1. BaCdCl4 (P4/nbm): r2SCAN+rVV10 electron mass (in the ab plane) 0.63 m_e, electron mass (along c) 0.43 m_e
2. high-temperature LiTa3O8 (Pmma): DFT-r2SCAN electron mass (along b) 0.39 m_e, electron mass (along a) 2.7 m_e, electron mass (along c) 2.8 m_e
3. Fr4Mn3F10 (I4/mmm): r2SCAN+U electron mass (in the ab plane) 0.39 m_e, electron mass (along c) 0.41 m_e
4. BiCuHfS4 (Imma): DFT-r2SCAN electron mass (along b) 0.32 m_e, electron mass (along a) 0.40 m_e, electron mass (along c) 0.69 m_e